r2SCAN meta-GGA gives Mg-doped AlP (F-43m, 6.25% of Al sites substituted, 1.5×10²¹ cm⁻³) (neutral dopants on a regular lattice, r2SCAN cell of the dopant-free crystal, SOC off) (remark: not checked against measurements) a change in VBM energy due to doping, with the host atom cores as reference of 0.120 eV, a Bloch spectral weight of the VB edge of 90 %, a magnesium character of the valence band edge of 1.2 %, a ΔE<sub>CBM</sub> (doped minus undoped, host cores aligned) of 0.091 eV, a band-unfolding weight of the CBM state of 99 % and a percentage contribution of magnesium to the conduction band minimum (CBM) of 1.0 %.
LAK on r²SCAN geometries predicts that c-SrTiO<sub>3</sub>:Ge (Pm-3m) with Ge_Ti on 12.5% of Ti sites, 2.1×10²¹ cm⁻³ (neutral dopants on a regular lattice, r2SCAN cell of the dopant-free crystal, SOC off) (remark: not checked against measurements) has a change in VBM energy due to doping, with the host atom cores as reference of 0.029 eV, a Bloch spectral weight of the VB edge of 100 %, a germanium character of the valence band edge of 0.0 %, a ΔE<sub>CBM</sub> (doped minus undoped, host cores aligned) of 0.058 eV, a band-unfolding weight of the CBM state of 68 % and a percentage contribution of germanium to the conduction band minimum (CBM) of 0.0 %.
TASK on r²SCAN geometries predicts that GaP (F-43m) with Cd on 1.56% of the Ga sites (3.9×10²⁰ cm⁻³) (periodic array of neutral dopants, at the undoped r2SCAN lattice, no spin-orbit coupling) (remark: not checked against measurements) has a change in VBM energy due to doping, with the host atom cores as reference of 0.098 eV, a Bloch spectral weight of the VB edge of 88 %, a cadmium character of the valence band edge of 3.1 %, a ΔE<sub>CBM</sub> (doped minus undoped, host cores aligned) of 0.032 eV, a band-unfolding weight of the CBM state of 98 % and a percentage contribution of cadmium to the conduction band minimum (CBM) of 0.4 %.
LAK on r²SCAN geometries predicts that Zn2SnO4 (P4122) with Ge on 12.5% of the Sn sites (1.5×10²¹ cm⁻³) (periodic array of neutral dopants, at the undoped r2SCAN lattice, no spin-orbit coupling) (remark: not checked against measurements) has a change in VBM energy due to doping, with the host atom cores as reference of 0.009 eV, a Bloch spectral weight of the VB edge of 98 %, a germanium character of the valence band edge of 0.1 %, a ΔE<sub>CBM</sub> (doped minus undoped, host cores aligned) of -0.024 eV, a band-unfolding weight of the CBM state of 100 % and a percentage contribution of germanium to the conduction band minimum (CBM) of 3.0 %.
r2SCAN meta-GGA predicts that H-doped MgZnO<sub>2</sub> (Pmc2₁), 3.12% H_O, 1.3×10²¹ cm⁻³ (ordered alloy, periodic array of neutral dopants, site beside 2 Mg and 2 Zn, at the undoped r2SCAN lattice, site symmetry m, no spin-orbit coupling) (remark: not checked against measurements; another form is close in energy, and other methods may prefer it) has a change in VBM energy due to doping, with the host atom cores as reference of -0.054 eV, a Bloch spectral weight of the VB edge of 87 %, a hydrogen character of the valence band edge of 0.0 %, a ΔE<sub>CBM</sub> (doped minus undoped, host cores aligned) of 0.174 eV, a band-unfolding weight of the CBM state of 95 % and a percentage contribution of hydrogen to the conduction band minimum (CBM) of 2.9 %.
r2SCAN meta-GGA predicts that bulk ZnSe (F-43m) in which 3.12% of the zinc sites are occupied by aluminum (impurity density 6.9×10²⁰ cm⁻³) (neutral dopants on a regular lattice, r2SCAN cell of the dopant-free crystal, SOC off) (remark: not checked against measurements) has a change in VBM energy due to doping, with the host atom cores as reference of -0.065 eV, a Bloch spectral weight of the VB edge of 98 %, an aluminum character of the valence band edge of 0.1 %, a ΔE<sub>CBM</sub> (doped minus undoped, host cores aligned) of -0.063 eV, a band-unfolding weight of the CBM state of 100 % and a percentage contribution of aluminum to the conduction band minimum (CBM) of 1.8 %.
LAK on r²SCAN geometries gives InGaZnO4 (R3m) with Ge on 4% of the In sites (4.9×10²⁰ cm⁻³) (crystal with Ga and Zn in separate layers, periodic array of neutral dopants, at the undoped r2SCAN lattice, no spin-orbit coupling) (remark: not checked against measurements) a change in VBM energy due to doping, with the host atom cores as reference of 0.000 eV, a Bloch spectral weight of the VB edge of 99 %, a germanium character of the valence band edge of 0.0 %, a ΔE<sub>CBM</sub> (doped minus undoped, host cores aligned) of -0.065 eV, a band-unfolding weight of the CBM state of 98 % and a percentage contribution of germanium to the conduction band minimum (CBM) of 1.6 %.
TASK on r²SCAN geometries predicts that S-doped AlP (F-43m, 6.25% of P sites substituted, 1.5×10²¹ cm⁻³) (neutral dopants on a regular lattice, r2SCAN cell of the dopant-free crystal, SOC off) (remark: not checked against measurements) has a change in VBM energy due to doping, with the host atom cores as reference of -0.115 eV, a Bloch spectral weight of the VB edge of 95 %, a sulfur character of the valence band edge of 1.5 %, a ΔE<sub>CBM</sub> (doped minus undoped, host cores aligned) of -0.122 eV, a band-unfolding weight of the CBM state of 99 % and a percentage contribution of sulfur to the conduction band minimum (CBM) of 3.7 %.
r²SCAN on r²SCAN+rVV10 geometries gives 2H-WS2 (P63/mmc) with Zr on 4.17% of the W sites (7.7×10²⁰ cm⁻³) (bulk layered crystal, periodic array of neutral dopants, at the undoped r2SCAN+rVV10 lattice, no spin-orbit coupling) (remark: not checked against measurements; its carriers just fill a band of the ordered array, and might be free in a random alloy) a change in VBM energy due to doping, with the host atom cores as reference of 0.134 eV, a Bloch spectral weight of the VB edge of 89 %, a zirconium character of the valence band edge of 3.5 %, a ΔE<sub>CBM</sub> (doped minus undoped, host cores aligned) of 0.045 eV, a band-unfolding weight of the CBM state of 95 % and a percentage contribution of zirconium to the conduction band minimum (CBM) of 0.5 %.
LAK on r²SCAN geometries gives InAlP<sub>2</sub> (P-4m2) with 3.12% S substitution for P (6.8×10²⁰ cm⁻³) (ordered alloy, neutral dopants in a periodic supercell, undoped r2SCAN lattice parameters, without SOC) (remark: not checked against measurements) a change in VBM energy due to doping, with the host atom cores as reference of -0.059 eV, a Bloch spectral weight of the VB edge of 98 %, a sulfur character of the valence band edge of 1.0 %, a ΔE<sub>CBM</sub> (doped minus undoped, host cores aligned) of -0.047 eV, a band-unfolding weight of the CBM state of 93 % and a percentage contribution of sulfur to the conduction band minimum (CBM) of 2.8 %.
HSE06 on r²SCAN geometries predicts that α-Ga<sub>2</sub>O<sub>3</sub> (R-3c) with Si at 6.25% of the Ga positions and a dopant density of 2.6 × 10²¹ /cm³ (neutral dopants on a regular lattice, r2SCAN cell of the dopant-free crystal, SOC off) (remark: not checked against measurements) has a change in VBM energy due to doping, with the host atom cores as reference of -0.024 eV, a Bloch spectral weight of the VB edge of 92 %, a silicon character of the valence band edge of 0.1 %, a ΔE<sub>CBM</sub> (doped minus undoped, host cores aligned) of -0.364 eV, a band-unfolding weight of the CBM state of 99 % and a percentage contribution of silicon to the conduction band minimum (CBM) of 2.1 %.
r2SCAN meta-GGA gives GaSb (F-43m) with Zn on 3.12% of the Ga sites (5.5×10²⁰ cm⁻³) (periodic array of neutral dopants, at the undoped r2SCAN+rVV10 lattice, no spin-orbit coupling) (remark: not checked against measurements) a change in VBM energy due to doping, with the host atom cores as reference of 0.066 eV, a Bloch spectral weight of the VB edge of 99 %, a zinc character of the valence band edge of 1.1 %, a ΔE<sub>CBM</sub> (doped minus undoped, host cores aligned) of 0.068 eV, a band-unfolding weight of the CBM state of 98 % and a percentage contribution of zinc to the conduction band minimum (CBM) of 0.4 %.
LAK on r²SCAN geometries predicts that MgZnO2 (Pmc21) with Nb on 3.12% of the Zn sites (6.6×10²⁰ cm⁻³) (ordered alloy, periodic array of neutral dopants, at the undoped r2SCAN lattice, no spin-orbit coupling) (remark: not checked against measurements) has a change in VBM energy due to doping, with the host atom cores as reference of -0.013 eV, a Bloch spectral weight of the VB edge of 92 %, a niobium character of the valence band edge of 0.0 %, a valence-band-edge spin splitting ΔE<sub>v</sub> (minority − majority) of 0.001 eV, a ΔE<sub>CBM</sub> (doped minus undoped, host cores aligned) of -0.009 eV and a band-unfolding weight of the CBM state of 83 %.
TASK on r²SCAN geometries gives cubic BN (F-43m) with S on 3.12% of the N sites (2.7×10²¹ cm⁻³) (periodic array of neutral dopants, at the undoped r2SCAN lattice, no spin-orbit coupling) (remark: not checked against measurements) a change in VBM energy due to doping, with the host atom cores as reference of 0.029 eV, a Bloch spectral weight of the VB edge of 98 %, a sulfur character of the valence band edge of 4.3 %, a ΔE<sub>CBM</sub> (doped minus undoped, host cores aligned) of -0.293 eV, a band-unfolding weight of the CBM state of 98 % and a percentage contribution of sulfur to the conduction band minimum (CBM) of 8.1 %.
TASK on r²SCAN geometries predicts that beryllium-doped Si<sub>3</sub>Ge (P-4m2) containing 7.5×10²⁰ cm⁻³ of substitutional Be_Si (2.08% of that sublattice) (chemically ordered alloy, supercell of neutral dopants, mm2 dopant site with 2 Si and 2 Ge nearest neighbors, lattice constants from undoped r2SCAN, SOC not included) (remark: not checked against measurements; another form is close in energy, and other methods may prefer it) has a change in VBM energy due to doping, with the host atom cores as reference of 0.203 eV, a Bloch spectral weight of the VB edge of 95 %, a beryllium character of the valence band edge of 2.9 %, a ΔE<sub>CBM</sub> (doped minus undoped, host cores aligned) of 0.107 eV, a band-unfolding weight of the CBM state of 98 % and a percentage contribution of beryllium to the conduction band minimum (CBM) of 0.7 %.
HSE06 on r²SCAN geometries predicts that bulk BAs (F-43m) in which 1.56% of the arsenic sites are occupied by tellurium (impurity density 5.7×10²⁰ cm⁻³) (neutral dopants on a regular lattice, r2SCAN cell of the dopant-free crystal, SOC off) (remark: not checked against measurements) has a change in VBM energy due to doping, with the host atom cores as reference of -0.027 eV, a Bloch spectral weight of the VB edge of 100 %, a tellurium character of the valence band edge of 0.9 %, a ΔE<sub>CBM</sub> (doped minus undoped, host cores aligned) of -0.072 eV, a band-unfolding weight of the CBM state of 99 % and a percentage contribution of tellurium to the conduction band minimum (CBM) of 4.4 %.
HSE06 on r²SCAN geometries predicts that the 3C polytype of SiC (F-43m) with titanium substituting for 3.12% of the silicon at a dopant density of 1.5×10²¹ cm⁻³ (neutral dopants on a regular lattice, r2SCAN cell of the dopant-free crystal, SOC off) (remark: not checked against measurements) has a change in VBM energy due to doping, with the host atom cores as reference of -0.105 eV, a Bloch spectral weight of the VB edge of 97 %, a titanium character of the valence band edge of 2.3 %, a ΔE<sub>CBM</sub> (doped minus undoped, host cores aligned) of -0.003 eV, a band-unfolding weight of the CBM state of 92 % and a percentage contribution of titanium to the conduction band minimum (CBM) of 6.8 %.
r2SCAN meta-GGA gives AlN:Ge (P63mc, [Ge] = 3.0×10²¹ cm⁻³, 6.25% of Al sites) (neutral dopants on a regular lattice, r2SCAN cell of the dopant-free crystal, SOC off) (remark: not checked against measurements; its carriers are neither clearly free nor bound) a change in VBM energy due to doping, with the host atom cores as reference of -0.064 eV, a Bloch spectral weight of the VB edge of 98 % and a germanium character of the valence band edge of 0.9 %.
TASK on r²SCAN geometries predicts that Sb_Zn-doped MgZnO<sub>2</sub> (Pmc2_1, 3.12% of Zn sites, 6.6×10^20 cm^-3) (ordered (non-random) alloy, ordered array of neutral dopants, undoped-host r2SCAN cell, site point group Cs, SOC off) (remark: not checked against measurements; another form is close in energy, and other methods may prefer it) has a change in VBM energy due to doping, with the host atom cores as reference of -0.015 eV, a Bloch spectral weight of the VB edge of 94 %, an antimony character of the valence band edge of 0.0 %, a ΔE<sub>CBM</sub> (doped minus undoped, host cores aligned) of 0.134 eV, a band-unfolding weight of the CBM state of 88 % and a percentage contribution of antimony to the conduction band minimum (CBM) of 3.4 %.
LAK on r²SCAN geometries predicts that α-Ga<sub>2</sub>O<sub>3</sub> (R-3c) doped with Mo on 1.56% of the Ga sites (6.5×10²⁰ cm⁻³) (neutral dopants on a regular lattice, r2SCAN cell of the dopant-free crystal, SOC off) (remark: not checked against measurements) has a change in VBM energy due to doping, with the host atom cores as reference of -0.016 eV, a Bloch spectral weight of the VB edge of 98 %, a molybdenum character of the valence band edge of 0.1 %, a valence-band-edge spin splitting ΔE<sub>v</sub> (minority − majority) of 0.005 eV, a ΔE<sub>CBM</sub> (doped minus undoped, host cores aligned) of 0.052 eV and a band-unfolding weight of the CBM state of 98 %.
r2SCAN meta-GGA predicts that silicon-doped InAlP<sub>2</sub> (P-4m2) containing 6.8×10²⁰ cm⁻³ of substitutional Si_Al (6.25% of that sublattice) (ordered alloy, neutral dopants in a periodic supercell, undoped r2SCAN lattice parameters, without SOC) (remark: not checked against measurements) has a change in VBM energy due to doping, with the host atom cores as reference of -0.029 eV, a Bloch spectral weight of the VB edge of 99 %, a silicon character of the valence band edge of 0.3 %, a ΔE<sub>CBM</sub> (doped minus undoped, host cores aligned) of -0.050 eV, a band-unfolding weight of the CBM state of 98 % and a percentage contribution of silicon to the conduction band minimum (CBM) of 3.0 %.
LAK on r²SCAN geometries predicts that Si (Fd-3m) with S on 1.56% of the Si sites (7.7×10²⁰ cm⁻³) (periodic array of neutral dopants, at the undoped r2SCAN lattice, no spin-orbit coupling) (remark: not checked against measurements; its carriers are neither clearly free nor bound) has a change in VBM energy due to doping, with the host atom cores as reference of -0.094 eV, a Bloch spectral weight of the VB edge of 96 % and a sulfur character of the valence band edge of 1.5 %.
HSE06 on r²SCAN geometries gives ZnO:Bi (P63mc, [Bi] = 1.2×10²¹ cm⁻³, 2.78% of Zn sites) (neutral dopants on a regular lattice, r2SCAN cell of the dopant-free crystal, SOC off) (remark: not checked against measurements) a change in VBM energy due to doping, with the host atom cores as reference of -0.013 eV, a Bloch spectral weight of the VB edge of 92 %, a bismuth character of the valence band edge of 0.0 %, a ΔE<sub>CBM</sub> (doped minus undoped, host cores aligned) of 0.222 eV, a band-unfolding weight of the CBM state of 79 % and a percentage contribution of bismuth to the conduction band minimum (CBM) of 5.7 %.
HSE06 on r²SCAN+rVV10 geometries gives 2H-MoSe<sub>2</sub> (space group P63/mmc) with I replacing 2.08% of the Se atoms (6.7×10²⁰ cm⁻³) (non-SOC calculation, bulk layered phase, ordered array of charge-neutral dopants, undoped lattice constants from r2SCAN+rVV10) (remark: not checked against measurements; its carriers are neither clearly free nor bound) a change in VBM energy due to doping, with the host atom cores as reference of -0.021 eV, a Bloch spectral weight of the VB edge of 99 % and an iodine character of the valence band edge of 0.2 %.
r2SCAN meta-GGA predicts that bulk ZnTe (F-43m) in which 1.56% of the tellurium sites are occupied by nitrogen (impurity density 2.8×10²⁰ cm⁻³) (periodically repeated neutral impurity, at the pure host's r2SCAN+rVV10 lattice constants, SOC not included) (remark: not checked against measurements) has a change in VBM energy due to doping, with the host atom cores as reference of -0.005 eV, a Bloch spectral weight of the VB edge of 97 %, a nitrogen character of the valence band edge of 0.7 %, a ΔE<sub>CBM</sub> (doped minus undoped, host cores aligned) of -0.327 eV, a band-unfolding weight of the CBM state of 53 % and a percentage contribution of nitrogen to the conduction band minimum (CBM) of 4.8 %.
LAK on r²SCAN+rVV10 geometries gives 2H-WSe<sub>2</sub> (P63/mmc) doped on the Se site to Sb/(Sb + Se) = 6.25% (2.0×10²¹ cm⁻³) (non-SOC calculation, bulk layered phase, ordered array of charge-neutral dopants, undoped lattice constants from r2SCAN+rVV10) (remark: not checked against measurements) a change in VBM energy due to doping, with the host atom cores as reference of 0.133 eV, a Bloch spectral weight of the VB edge of 95 %, an antimony character of the valence band edge of 5.9 %, a valence-band-edge spin splitting ΔE<sub>v</sub> (minority − majority) of 0.044 eV, a ΔE<sub>CBM</sub> (doped minus undoped, host cores aligned) of 0.033 eV and a band-unfolding weight of the CBM state of 96 %.
r2SCAN meta-GGA predicts that the P6₃mc phase of ZnO with 1.39% of its zinc atoms replaced by strontium (5.9×10²⁰ cm⁻³) (neutral dopants on a regular lattice, r2SCAN cell of the dopant-free crystal, SOC off) (remark: not checked against measurements) has a change in VBM energy due to doping, with the host atom cores as reference of 0.007 eV, a Bloch spectral weight of the VB edge of 96 %, a strontium character of the valence band edge of 0.1 %, a ΔE<sub>CBM</sub> (doped minus undoped, host cores aligned) of 0.047 eV, a band-unfolding weight of the CBM state of 97 % and a percentage contribution of strontium to the conduction band minimum (CBM) of 0.3 %.
TASK on r²SCAN+rVV10 geometries gives HfS<sub>2</sub> in space group P-3m1 doped to 1.7×10²¹ cm⁻³ with N on the S sublattice (5.56% of sites) (non-SOC calculation, bulk layered phase, ordered array of charge-neutral dopants, undoped lattice constants from r2SCAN+rVV10) (remark: not checked against measurements) a change in VBM energy due to doping, with the host atom cores as reference of -0.030 eV, a Bloch spectral weight of the VB edge of 93 %, a nitrogen character of the valence band edge of 0.6 %, a ΔE<sub>CBM</sub> (doped minus undoped, host cores aligned) of 0.248 eV, a band-unfolding weight of the CBM state of 85 % and a percentage contribution of nitrogen to the conduction band minimum (CBM) of 0.8 %.